Simulation summary

ZrNi₂Ga₃ [#191] was studied in r2SCAN meta-GGA, where its second-order elastic constant C11 equals 249 GPa, its second-order elastic constant C12 equals 99.6 GPa, its second-order elastic constant C13 equals 96.2 GPa, its second-order elastic constant C33 equals 308 GPa and its second-order elastic constant C44 equals 95.1 GPa.
Within r2SCAN meta-GGA, LaGaSi [#109] is found to have a second-order elastic constant C11 of 114 GPa, a second-order elastic constant C12 of 56.5 GPa, a second-order elastic constant C13 of 51.1 GPa, a second-order elastic constant C33 of 187 GPa, a second-order elastic constant C44 of 60.6 GPa and a second-order elastic constant C66 of 72.3 GPa.
BaSrIn2 [Pmm2] was studied in r2SCAN meta-GGA, where its second-order elastic constant C11 equals 32.3 GPa, its second-order elastic constant C12 equals 15.4 GPa, its second-order elastic constant C13 equals 16.0 GPa, its second-order elastic constant C22 equals 40.1 GPa, its second-order elastic constant C23 equals 22.2 GPa and its second-order elastic constant C33 equals 43.7 GPa.
type-I clathrate Sn [#223] was studied in r2SCAN meta-GGA, where its second-order elastic constant C11 equals 64.7 GPa, its second-order elastic constant C12 equals 23.6 GPa and its second-order elastic constant C44 equals 21.5 GPa.
AgMnO₃ [#65] was studied in r2SCAN+U (remark: elastically unstable), where its second-order elastic constant C11 equals 278 GPa, its second-order elastic constant C12 equals 142 GPa, its second-order elastic constant C13 equals 85.6 GPa, its second-order elastic constant C22 equals 282 GPa, its second-order elastic constant C23 equals 95.2 GPa and its second-order elastic constant C33 equals 293 GPa.
Within r2SCAN+rVV10, Ba₂Au₂SbAs [#187] is found to have a second-order elastic constant C11 of 123 GPa, a second-order elastic constant C12 of 52.3 GPa, a second-order elastic constant C13 of 28.1 GPa, a second-order elastic constant C33 of 73.4 GPa and a second-order elastic constant C44 of 28.8 GPa.
Pd₅AlI₂ [#139] was studied in r2SCAN+rVV10, where its second-order elastic constant C11 equals 89.9 GPa, its second-order elastic constant C12 equals 23.4 GPa, its second-order elastic constant C13 equals 27.1 GPa, its second-order elastic constant C33 equals 45.0 GPa, its second-order elastic constant C44 equals 26.7 GPa and its second-order elastic constant C66 equals 36.9 GPa.
Ba2Pd2Au [Immm] was studied in r2SCAN meta-GGA, where its second-order elastic constant C44 equals 14.9 GPa, its second-order elastic constant C55 equals 10.7 GPa and its second-order elastic constant C66 equals 27.8 GPa.
Within r2SCAN+rVV10, MnTa₂S₆ [#2] is found to have a second-order elastic constant C45 of -0.1 GPa, a second-order elastic constant C46 of 0.1 GPa and a second-order elastic constant C56 of -12.3 GPa.
TaMoIrPt [#47] was studied in r2SCAN meta-GGA, where its second-order elastic constant C11 equals 424 GPa, its second-order elastic constant C12 equals 268 GPa, its second-order elastic constant C13 equals 201 GPa, its second-order elastic constant C22 equals 430 GPa, its second-order elastic constant C23 equals 195 GPa and its second-order elastic constant C33 equals 519 GPa.
AgCuAl₂S₄ [#121] was studied in r2SCAN meta-GGA, where its second-order elastic constant C11 equals 106 GPa, its second-order elastic constant C12 equals 73.2 GPa, its second-order elastic constant C13 equals 66.6 GPa, its second-order elastic constant C33 equals 102 GPa, its second-order elastic constant C44 equals 34.8 GPa and its second-order elastic constant C66 equals 44.9 GPa.
PdF₂ [#14] was studied in r2SCAN+rVV10, where its second-order elastic constant C44 equals 27.5 GPa, its second-order elastic constant C55 equals 22.7 GPa, its second-order elastic constant C66 equals 15.4 GPa, its second-order elastic constant C15 equals -4.0 GPa, its second-order elastic constant C25 equals -4.0 GPa and its second-order elastic constant C35 equals -34.5 GPa.